{"compound": "BaFeO₃", "space_group": "C2/c", "method": "r2SCAN+U", "computed VBM–CBM gap [eV]": 1.19}
{"compound": "OsSbS", "space_group": "P2₁/c", "method": "HSE06", "computed VBM–CBM gap [eV]": 1.91, "expt.": "band gap = 1.2 eV (thermal gap, from data above 700 K, resistivity vs temperature)"}
{"compound": "LiClO4", "space_group": "P-43m", "method": "HSE06", "computed VBM–CBM gap [eV]": 7.74}
{"compound": "RbCuF₄", "space_group": "I4/mcm", "method": "PBE", "computed VBM–CBM gap [eV]": 1.54}